First-principles data

PtSi (#62), off-center substitutional F at the Pt site / r²SCAN (remark: not checked against measurements; the crystal distorts easily, so it may depend on the cell) / ΔEf relative to the most stable F site (Pt-rich limit set by E_f = 0 for a native defect): 0.01 eV / ΔEf relative to the most stable F site (Si-rich limit set by E_f = 0 for a native defect): 0.00 eV / formation energy relative to the most stable F site, at the midpoint of the chemical potential range: 0.00 eV
CF3CH(O)CF3⁻ + H dissociation channel of electron attachment to an isolated (CF3)2CHOH molecule, parent molecule: hexafluoroisopropanol / ωB97M-V//ωB97X-D3(BJ) (remark: not checked against measurements) / Eth (thermochemical, 0 K): 1.31 eV
adsorbed niobium cluster of 6 atoms on single-layer WSe2, most stable cluster geometry obtained, surface reaction not included / PBEsol (remark: the same calculation in r2SCAN+rVV10 missed its lab check; the program warned about an electronic state) / energy required to detach a single atom from the cluster onto the bare surface as an isolated adatom: 3.87 eV / cohesive energy per atom of the adsorbed cluster, including its bonding to the surface, vs. free atoms (positive = bound): 5.24 eV
chlorine interstitial defect in a-Ga-Zn-O, Ga/Zn = 2/1, position occupied in the -1 charge state by chloride, with bond distances of 2.29 Å (Zn–Cl) and 2.42 Å (Ga–Cl), εF at the CBM, Cl chemical potential taken from ½Cl2 / HISS (remark: a learned potential made the glass; not checked against measurements; one site in one model) / energy required to form the defect in charge state -1: -1.61 eV
Hf(OEt)4 adsorbed on Si(100)-(2×1), with one H on each dimer atom, 0.42 intact molecules per nm² / ωB97M-V//r2SCAN+rVV10 (remark: not checked against measurements; counts from the monomer, though the vapour can be largely dimers) / E_slab+ads − E_slab − E_ads,free: -0.77 eV
a-InGaZnO (In:Ga:Zn = 10:1:1), O atom (bonded to 4 In at 2.11 to 2.36 Å), pristine, quenched model 4 / r²SCAN (remark: such values missed their lab check; a learned potential made the glass) / electric quadrupole coupling constant C_Q of the O-17 nucleus: 2.66 MHz / asymmetry ηQ of the quadrupole coupling tensor: 0.41
amorphous Si3N4 with 4.3 NH2 and 4.3 NH per nm², reaction [CHO2]* + Hf(NMe2)4 → NMe2* + [CHO2]Hf(NMe2)3 (Hf(NMe2)4 = tetrakis(dimethylamido)hafnium) at a full inhibitor layer of HCOOH (bound by HCOOH + NH2* → CHO2* + NH3; 4.3 per nm²), 1.16 nm² cell / r2SCAN+rVV10 (remark: not checked against measurements; an unconfirmed saddle; its edge-sharing tetrahedra may be unusually reactive; one patch of a glass that a learned potential made; other bonds change too; the slab has a lower form) / transition-state energy relative to the separated reactants: -0.32 eV / activation energy from the adsorbed state: 0.71 eV
amorphous HfO2 on an amorphous InGa3Zn2O8 substrate, O atom (bonded to 1 Zn at 2.14 Å, 2 Hf at 2.17 to 2.33 Å and 1 In at 2.25 Å; 0.7 Å into the amorphous InGa3Zn2O8 from the interface) in a stack / r2SCAN ΔSCF on HSE06 geometries (remark: atoms' shifts narrowly missed their lab check; one small model of the interface) / O 1s core-level shift with respect to the mean binding energy in the a-InGa3Zn2O8 interior: -0.99 eV